Relaxed structures from a DFT study of the reaction WF5* → WF4* + F* (further dissociation; following WF6 → WF5* + F*; the grafted W is bonded to five Co of the surface) on bare Co(0001)

They can include metastable forms and reference structures, such as a clean host or a free molecule. Learned potentials proposed many of the starting structures, and made any amorphous part.

A slab (Co64F6W, net moment 115 μB), relaxed in r2SCAN+rVV10 with the first 32 atoms held:
71
Lattice="9.8533 0 0 -4.9267 8.5332 0 0 0 22.5" pbc="T T F"
Co 0 1.422 6
Co 2.463 1.422 6
Co 4.927 1.422 6
Co 7.39 1.422 6
Co -1.232 3.556 6
Co 1.232 3.556 6
Co 3.695 3.556 6
Co 6.158 3.556 6
Co -2.463 5.689 6
Co 0 5.689 6
Co 2.463 5.689 6
Co 4.927 5.689 6
Co -3.695 7.822 6
Co -1.232 7.822 6
Co 1.232 7.822 6
Co 3.695 7.822 6
Co 1.232 0.711 8.001
Co 3.695 0.711 8.001
Co 6.158 0.711 8.001
Co 8.622 0.711 8.001
Co 0 2.844 8.001
Co 2.463 2.844 8.001
Co 4.927 2.844 8.001
Co 7.39 2.844 8.001
Co -1.232 4.978 8.001
Co 1.232 4.978 8.001
Co 3.695 4.978 8.001
Co 6.158 4.978 8.001
Co -2.463 7.111 8.001
Co 0 7.111 8.001
Co 2.463 7.111 8.001
Co 4.927 7.111 8.001
Co 4.93 1.421 10.05
Co 1.23 3.562 10.022
Co 3.693 3.559 10.026
Co -0.016 5.687 10.036
Co 2.457 5.705 10.043
Co 4.934 5.7 10.033
Co -1.231 7.829 10.016
Co -0.006 1.42 10.076
Co 2.449 1.421 10.052
Co 7.379 1.424 10.055
Co -1.241 3.56 10.079
Co 6.149 3.56 10.085
Co -2.467 5.683 10.084
Co -3.702 7.829 10.08
Co 1.233 7.828 10.088
Co 3.678 7.816 10.104
Co 4.878 2.837 11.947
Co 0.042 2.876 11.937
Co 1.211 4.98 11.944
Co 3.714 4.982 11.928
Co -2.423 7.135 11.936
Co 3.667 0.714 11.952
Co 6.164 0.751 12.033
Co 8.626 0.753 12.025
Co 2.457 2.848 11.953
Co 7.408 2.85 12.036
Co -0.051 7.098 12.035
Co 2.46 7.075 12.037
Co 4.961 7.09 12.042
Co 1.222 0.713 12.083
Co -1.243 4.981 12.104
Co 6.145 5 12.058
F 7.336 4.235 13.521
F 4.863 8.508 13.498
W 0.521 7.373 14.138
F 2.411 7.055 14.225
F 6.005 0.661 14.276
F 0.357 5.708 14.93
F -1.035 7.922 14.972

A slab (Co64F6W, net moment 115 μB), relaxed in r2SCAN+rVV10 with the first 32 atoms held:
71
Lattice="9.8533 0 0 -4.9267 8.5332 0 0 0 22.5" pbc="T T F"
Co 0 1.422 6
Co 2.463 1.422 6
Co 4.927 1.422 6
Co 7.39 1.422 6
Co -1.232 3.556 6
Co 1.232 3.556 6
Co 3.695 3.556 6
Co 6.158 3.556 6
Co -2.463 5.689 6
Co 0 5.689 6
Co 2.463 5.689 6
Co 4.927 5.689 6
Co -3.695 7.822 6
Co -1.232 7.822 6
Co 1.232 7.822 6
Co 3.695 7.822 6
Co 1.232 0.711 8.001
Co 3.695 0.711 8.001
Co 6.158 0.711 8.001
Co 8.622 0.711 8.001
Co 0 2.844 8.001
Co 2.463 2.844 8.001
Co 4.927 2.844 8.001
Co 7.39 2.844 8.001
Co -1.232 4.978 8.001
Co 1.232 4.978 8.001
Co 3.695 4.978 8.001
Co 6.158 4.978 8.001
Co -2.463 7.111 8.001
Co 0 7.111 8.001
Co 2.463 7.111 8.001
Co 4.927 7.111 8.001
Co 4.919 1.427 10.033
Co 7.387 1.428 10.039
Co 1.231 3.576 10.04
Co 3.694 3.559 10.029
Co 4.929 5.698 10.029
Co -1.231 7.827 10.012
Co -0.006 1.419 10.079
Co 2.446 1.419 10.052
Co -1.249 3.556 10.074
Co 6.148 3.558 10.094
Co -2.475 5.687 10.074
Co -0.008 5.683 10.072
Co 2.449 5.702 10.064
Co -3.704 7.828 10.085
Co 1.235 7.821 10.06
Co 3.679 7.817 10.104
Co 2.465 2.829 11.949
Co 0.029 2.862 11.929
Co 3.72 4.982 11.928
Co -2.421 7.137 11.936
Co 3.683 0.715 11.962
Co 6.163 0.74 11.953
Co 8.612 0.751 12.04
Co 4.882 2.823 11.956
Co -1.263 4.975 12.047
Co 1.219 4.953 12.037
Co -0.045 7.14 12.021
Co 2.454 7.102 12.033
Co 4.954 7.088 12.042
Co 1.226 0.708 12.085
Co 7.394 2.833 12.063
Co 6.144 5 12.059
F 7.337 4.24 13.514
F 4.873 8.508 13.498
W 0.527 6.865 14.133
F 2.419 7.163 14.226
F 1.046 5.038 14.312
F 5.312 0.023 14.872
F -1.039 6.387 14.985

A slab (Co64F6W, net moment 115.2 μB), relaxed in r2SCAN+rVV10 with the first 32 atoms held:
71
Lattice="9.8533 0 0 -4.9267 8.5332 0 0 0 22.5" pbc="T T F"
Co 0 1.422 6
Co 2.463 1.422 6
Co 4.927 1.422 6
Co 7.39 1.422 6
Co -1.232 3.556 6
Co 1.232 3.556 6
Co 3.695 3.556 6
Co 6.158 3.556 6
Co -2.463 5.689 6
Co 0 5.689 6
Co 2.463 5.689 6
Co 4.927 5.689 6
Co -3.695 7.822 6
Co -1.232 7.822 6
Co 1.232 7.822 6
Co 3.695 7.822 6
Co 1.232 0.711 8.001
Co 3.695 0.711 8.001
Co 6.158 0.711 8.001
Co 8.622 0.711 8.001
Co 0 2.844 8.001
Co 2.463 2.844 8.001
Co 4.927 2.844 8.001
Co 7.39 2.844 8.001
Co -1.232 4.978 8.001
Co 1.232 4.978 8.001
Co 3.695 4.978 8.001
Co 6.158 4.978 8.001
Co -2.463 7.111 8.001
Co 0 7.111 8.001
Co 2.463 7.111 8.001
Co 4.927 7.111 8.001
Co 4.934 1.413 10.05
Co -1.227 3.549 10.047
Co 3.693 3.552 10.024
Co 6.156 3.57 10.037
Co -0.001 5.696 10.026
Co 2.457 5.704 10.043
Co -1.243 7.813 10.027
Co -0.008 1.42 10.066
Co 2.448 1.419 10.05
Co 7.381 1.414 10.073
Co 1.224 3.55 10.068
Co -2.47 5.694 10.092
Co 4.93 5.685 10.08
Co -3.699 7.83 10.107
Co 1.231 7.83 10.096
Co 3.695 7.818 10.077
Co 3.692 0.694 11.941
Co 4.928 2.858 11.945
Co 7.358 2.887 11.943
Co 3.657 4.95 11.936
Co 1.287 0.728 12.035
Co 8.595 0.691 12.015
Co -0.007 2.887 12.037
Co 2.502 2.858 11.954
Co -1.197 4.963 11.951
Co 1.221 4.971 11.955
Co -0.049 7.087 12.036
Co 2.49 7.093 12.044
Co 4.933 7.066 12.02
Co 6.156 0.749 12.058
Co 6.173 4.974 12.081
Co -2.456 7.102 12.093
F -0.002 1.406 13.435
F 6.116 6.431 13.531
W 0.487 7.38 14.143
F 6.023 0.656 14.281
F 2.364 7.014 14.257
F 0.26 5.724 14.936
F -1.06 7.982 14.959

A slab (Co64F6W, net moment 115.2 μB), relaxed in r2SCAN+rVV10 with the first 32 atoms held:
71
Lattice="9.8533 0 0 -4.9267 8.5332 0 0 0 22.5" pbc="T T F"
Co 0 1.422 6
Co 2.463 1.422 6
Co 4.927 1.422 6
Co 7.39 1.422 6
Co -1.232 3.556 6
Co 1.232 3.556 6
Co 3.695 3.556 6
Co 6.158 3.556 6
Co -2.463 5.689 6
Co 0 5.689 6
Co 2.463 5.689 6
Co 4.927 5.689 6
Co -3.695 7.822 6
Co -1.232 7.822 6
Co 1.232 7.822 6
Co 3.695 7.822 6
Co 1.232 0.711 8.001
Co 3.695 0.711 8.001
Co 6.158 0.711 8.001
Co 8.622 0.711 8.001
Co 0 2.844 8.001
Co 2.463 2.844 8.001
Co 4.927 2.844 8.001
Co 7.39 2.844 8.001
Co -1.232 4.978 8.001
Co 1.232 4.978 8.001
Co 3.695 4.978 8.001
Co 6.158 4.978 8.001
Co -2.463 7.111 8.001
Co 0 7.111 8.001
Co 2.463 7.111 8.001
Co 4.927 7.111 8.001
Co -1.236 3.56 10.04
Co 1.226 3.56 10.04
Co 3.692 3.555 10.032
Co 6.153 3.555 10.032
Co -0.006 5.695 10.03
Co -0.005 1.41 10.072
Co 2.459 1.412 10.075
Co 4.922 1.408 10.072
Co 7.384 1.411 10.075
Co -2.469 5.699 10.051
Co 2.46 5.699 10.051
Co 4.922 5.706 10.067
Co -3.711 7.819 10.103
Co -1.243 7.834 10.087
Co 1.232 7.833 10.086
Co 3.702 7.818 10.102
Co 4.923 2.872 11.949
Co 3.689 4.945 11.947
Co 6.159 4.945 11.948
Co 1.24 0.773 12.033
Co 3.694 0.753 12.043
Co 6.152 0.754 12.045
Co 8.604 0.773 12.033
Co -0.004 2.855 11.958
Co 2.447 2.869 11.951
Co 7.399 2.869 11.952
Co -1.229 4.978 11.964
Co 1.223 4.978 11.962
Co -2.425 7.064 12.038
Co -0.002 7.067 12.041
Co 2.42 7.066 12.036
Co 4.924 7.042 12.125
F -3.605 7.871 13.442
F 3.6 7.87 13.442
W -0.002 7.717 14.151
F 3.665 0.621 14.251
F 6.184 0.622 14.252
F -1.3 6.688 14.969
F 1.296 6.688 14.966
